Computed values

Al2In2PAs3 [C2/m] by r2SCAN → density 5.593 g/cm³, mean distance to the nearest neighbour 2.642 Å, lattice constant a 12.83 Å, lattice constant b 3.828 Å, lattice constant c 6.621 Å, β of the conventional cell 100.0 °
AlLaO8Ta2 [Imm2, #44] by r2SCAN → density 6.897 g/cm³, mean distance to the nearest neighbour 1.910 Å, lattice constant a 6.376 Å, lattice constant b 7.012 Å, lattice constant c 7.063 Å, mean distance from the La site to its 6 nearest neighbours 2.405 Å
Cu5Ga [Cmmm, #65] by r2SCAN → density 8.996 g/cm³, mean distance to the nearest neighbour 2.540 Å, lattice constant a 3.624 Å, lattice constant b 10.80 Å, lattice constant c 3.655 Å, mean distance from the Ga site to its 12 nearest neighbours 2.572 Å
AsB4NP2 [Pmm2, #25] by r2SCAN → density 3.788 g/cm³, mean distance to the nearest neighbour 1.878 Å, lattice constant a 3.110 Å, lattice constant b 3.119 Å, lattice constant c 8.772 Å, mean distance from the B site to its first shell of neighbours 1.889 Å
B2CoFe3 [Fmm2, #42] by r2SCAN → density 7.631 g/cm³, mean distance to the nearest neighbour 2.140 Å, lattice constant a 4.193 Å, lattice constant b 7.176 Å, lattice constant c 7.176 Å, mean distance from the Co site to its 15 nearest neighbours 2.489 Å
CuIn2LaSi [Imm2, #44] by r2SCAN → density 6.938 g/cm³, mean distance to the nearest neighbour 2.737 Å, lattice constant a 4.338 Å, lattice constant b 4.451 Å, lattice constant c 11.41 Å, mean distance from the Cu site to its 10 nearest neighbours 2.982 Å
AgBa2FeO6 [Fm-3m, #225] by PBEsol (remark: not the ground state) → density 6.933 g/cm³, mean distance to the nearest neighbour 2.086 Å, lattice constant a 8.000 Å, mean distance from the Ba site to its 9 nearest neighbours 2.832 Å
Cl6MgRbSb [P312, #149] by HSE06 → density 2.538 g/cm³, mean distance to the nearest neighbour 2.629 Å, lattice constant a 6.769 Å, lattice constant c 7.326 Å, mean distance from the Mg site to its 6 nearest neighbours 2.522 Å
CaGePdZn [R3m, #160] by r2SCAN → density 5.727 g/cm³, mean distance to the nearest neighbour 2.648 Å, lattice constant a 4.336 Å, lattice constant c 15.20 Å, mean distance from the Zn site to its 3 nearest neighbours 2.505 Å
Al3CuRu2 [Cmmm, #65] by r2SCAN → density 7.315 g/cm³, mean distance to the nearest neighbour 2.537 Å, lattice constant a 4.129 Å, lattice constant b 12.51 Å, lattice constant c 3.047 Å, mean distance from the Cu site to its 14 nearest neighbours 2.745 Å
Al2MgO6Sn [P-3m1, #164] by r2SCAN+D3(BJ) → density 4.406 g/cm³, mean distance to the nearest neighbour 1.872 Å, lattice constant a 3.077 Å, lattice constant c 13.46 Å, mean distance from the Al site to its 4 nearest neighbours 1.815 Å
Al2As4BGa [P3m1, #156] by r2SCAN → density 4.374 g/cm³, mean distance to the nearest neighbour 2.313 Å, lattice constant a 3.852 Å, lattice constant c 12.83 Å, mean distance from the As site to its first shell of neighbours 2.370 Å
HfI2Se2 [C2/m, #12] by HSE06+D3 → density 5.954 g/cm³, mean distance to the nearest neighbour 2.635 Å, lattice constant a 7.248 Å, lattice constant b 12.66 Å, lattice constant c 7.662 Å, β of the conventional cell 110.5 °
PbGe9 [Cm] by r2SCAN → density 5.850 g/cm³, mean distance to the nearest neighbour 2.481 Å, lattice constant a 13.60 Å, lattice constant b 4.095 Å, lattice constant c 10.06 Å, β of the conventional cell 119.3 °
PdCo2InSb [P3m1] by PBEsol → density 9.635 g/cm³, mean distance to the nearest neighbour 2.530 Å, lattice constant a 4.151 Å, lattice constant c 5.322 Å, mean distance from the Co site to its 11 nearest neighbours 2.655 Å
BeCd2Mg2Te5 [R3m, #160] by r2SCAN → density 4.757 g/cm³, mean distance to the nearest neighbour 2.700 Å, lattice constant a 4.483 Å, lattice constant c 55.39 Å, mean distance from the Be site to its 4 nearest neighbours 2.616 Å